Computed values

tetragonal Bi1 In2 Pd4 Sb1 Zr4 (I-4) by HSE06 => formation energy from the elements -0.9 eV per atom
trigonal KLiMnCl6 (potassium lithium manganese chloride) (P312), (11-20)-oriented surface, film 6.2 angstroms in thickness by r2SCAN => E_vac − E_CBM 6.4 eV
hexagonal MoTe2 (molybdenum telluride) (P63mc), two-dimensional crystal, 1L by LDA => IP 5.2 eV; vs measured: MoTe2 (P63/mmc): ionisation energy 4.9 eV ((0001) face, photoemission)
tetragonal intermetallic V8Zn (I4/mmm), neutral boron interstitial (B_i), 27-site supercell by PBEsol => density of states within about 0.4 eV of the Fermi energy 1.159 states/eV per atom
rhombohedral B1 Pb1 Sc3 (R-3m), arsenic-on-lead substitution (AsPb), site fraction 1/7 by HSE06 (remark: doubtful: it includes the strain energy of another functional's geometry) => substitutional energy -0.3 eV
tetragonal Au5Cu4Ge (gold copper germanide) (P4/mmm), (101)-oriented surface, film 12.2 angstroms in thickness by PBEsol => WF 4.7 eV
monoclinic intermetallic Pd7Al3 (C2/m) by r2SCAN => formation energy from the elements -0.8 eV per atom
CaNbRh2, (110) film, about 9 Å thick (on the ordered crystal's own axes), with Sr for the outermost Ca by HISS => density of states within about 0.2 eV of the Fermi energy 0.510 states/eV per atom
CaSb2 (Fddd), As substituting for Sb (next to 4 Ca and 8 Sb), 1 in 16 by r2SCAN (remark: doubtful: it includes the strain energy of another functional's geometry) => substitutional energy 0.0 eV
orthorhombic intermetallic Mg3Y2Co2 (Cmmm), (100)-oriented surface, film 7.4 angstroms in thickness by HSE06 => computed VBM–CBM gap 0.0 eV
Pd2ZnIn (P4/mmm), Cd substituting for In, 1 in 8 by SevenNet-l3i5 (machine-learned potential) => substitutional energy 0.0 eV
rhombohedral InGa2Al4N7 (indium gallium aluminum nitride) (R3m), neutral aluminum-site vacancy (VAl) (site 4 of 4), 42-atom cell, chemical potentials of the pure elements by PBEsol => E_form 9.3 eV